Computed values

r²SCAN predicts that platinum sulfide (PtS) [P4$_2$/m] (strained +1.5% in shear between [100] and [001]) (remark: doubtful) has a harmonic mean of the directional hole effective masses of 0.700 m0.

r2SCAN+D3(BJ)-ATM gives C$_{10}$H$_8$N$_2$S$_2$ [P2$_1$/c] a harmonic mean of the directional hole effective masses of 1.275 m0.